Calculated properties

Task: estimate the optB86b-vdW result for a bilayer of SnSSe (S-Sn-Se from the bottom) on SnSSe (Se-Sn-S from the bottom) in AcB AcB stacking (stacking notation starts at the bottom, capitals mark anions) (remark: not checked against measurements).
Answer: interlayer shear mode of rigid layers 21.1 cm-1 and interlayer breathing mode of rigid layers 28.4 cm-1

Q: What does DLPNO-CCSD(T)/CBS//B3LYP-D4 plus ωB97M-V/SMD solvation with no outer waters and a literature proton hydration energy give for the aqueous equilibrium [Bi(C2H5NO2)(OH)(H2O)3]²⁺ ⇌ [Bi(C2H4NO2)(OH)(H2O)3]⁺ + H⁺ (ligand, in any protonation state: glycinate) (remark: the same calculation in ωB97M-V/SMD missed its lab check; the method's mean absolute error on like measurements is 4.4 log units)?
A: The pKa at 25 °C is 0.3.

Q: What does transition-state theory on RPBE//r²SCAN+rVV10 give for the reaction GaCH3(g) + H* → GaH(CH3)* (insertion in a surface bond) at a surface N atom on H-covered AlN(000-1) (H on three top atoms in four, 1.00 nm² cell) (remark: not checked against measurements)?
A: The log10 of the rate of crossing the barrier in s⁻¹ (from the gas at 1 Torr, per free site, 1100 °C) is 0.2, the log10 of the rate of crossing the barrier in s⁻¹ (from the gas at 1 Torr, per free site, 1350 °C) is 0.7, the log10 of the rate of crossing the barrier in s⁻¹ (from the gas at 1 Torr, per free site, 1600 °C) is 1.0 and the log10 of the rate constant of crossing the barrier in s⁻¹ (from the adsorbed state, 1100 °C) is 9.7.

Task: estimate the HSE06 ΔSCF on r²SCAN+rVV10 geometries result for a surface O atom (bonded to H and Si, and to Zr of the adsorbate; level with the adsorbate-free surface's top heavy atom) beside the adsorbed product of the step O-Zr(NEtMe)3* + NH3 → O-Zr(NH2)(NEtMe)2* + HNEtMe (earlier: Zr(NEtMe)4 binds at O-H and loses NEtMe as HNEtMe) on OH-terminated α-cristobalite SiO2(101) bearing 4.9 single Si–OH groups per square nanometer (coverage = 0.61/nm2) (remark: its lab check passed, but had no case like this; the product may have lower forms).
Answer: core-level O 1s binding energy (from the vacuum level of the adsorbate-free surface, calibrated to one measured line) 538.98 eV and core-level O 1s binding-energy shift (relative to the substrate's own line) 1.03 eV

Task: estimate the DD-PBE0 on HSE06 geometries result for Ru(C) in diamond (carbon) (charge +1, spin 1/2, about D2d symmetry, nucleus: C with 4 C at 1.53 to 1.55 Å, 3.92 Å from the atom with the most spin, mean of 4 alike).
Answer: isotropic ¹³C hyperfine coupling a 4.17 MHz, axial ¹³C hyperfine coupling b (A∥ = a + 2b) 1.17 MHz and net spin on the atom (in its Voronoi cell) 0.007 electrons

Q: What does PBEsol on r²SCAN geometries give for interstitially incorporated V in amorphous WSi2 (initially placed in the largest voids and relaxed, averaged over sites) (remark: the same calculation in r2SCAN missed its lab check; a learned potential made the glass; single hops understate the barrier to diffusion)?
A: The barrier of the easiest single hop is 1.43 eV and the solution energy at the easiest hop's saddle (against bulk V) is 0.71 eV.

Q: What does harmonic transition-state theory on r²SCAN+rVV10//rev-vdW-DF2 give for the reaction SiFCH3* → CH3* + SiF* on Mo/Si-terminated tetragonal MoSi2(110) (remark: the same calculation in rev-vdW-DF2 missed its lab check on barriers)?
A: The log10 of the forward rate constant in s⁻¹ (200 °C) is 5.0, the log10 of the forward rate constant in s⁻¹ (300 °C) is 6.2, the log10 of the forward rate constant in s⁻¹ (400 °C) is 7.0 and the log10 of the backward rate constant in s⁻¹ (300 °C, per site at unit coverages) is 10.0.

Task: estimate the r²SCAN result for the C(O)–Si(Hf) complex in orthorhombic hafnium(IV) oxide (HfO2) in Pca2_1 (charge +2, at a 4-fold site of O, C1 symmetry, atom: the defect's C, with 2 O, 1 Si and 2 Hf as neighbours) (remark: the structure may be metastable in r2SCAN).
Answer: single-atom (Einstein) wavenumber (stiffest axis, with all other atoms held) 838 cm-1, single-atom (Einstein) wavenumber (middle axis, with all other atoms held) 667 cm-1 and single-atom (Einstein) wavenumber (softest axis, with all other atoms held) 474 cm-1